compound  method  shortest film–substrate distance [Å]  interfacial dipole shift [eV]
TaN(10-11) [P-62m]/BeS(110) [F-43m] junction  r2SCAN+rVV10  1.61  -0.0583
K(110) [Im-3m]/GeAsSe(001) [Pnna] junction, lattice match 2  r2SCAN+rVV10  3.15  -1.87
TiH2(101) [I4/mmm]/Bi2TeO6(110) [Cmce] junction  r2SCAN+rVV10  1.81  -0.313
Yb(111) [Fm-3m]/Ca4P2O(001) [I4/mmm] junction  r2SCAN+rVV10  2.92  0.814
P63/mmc Mg(10-11) on I-42d CuPN2(110)  r2SCAN+rVV10  1.99  -1.09
P-6m2 LiPd(10-11) on Cmce KO(111)  r2SCAN+rVV10  1.80  2.08
Pm-3m MgAu(100) on R-3c IrF3(01-12), fit 2  r2SCAN+rVV10  1.97  -3.73
P6/mmm NbAu2(10-10) on P42/mmc PtS(112)  r2SCAN+rVV10  2.42  -1.08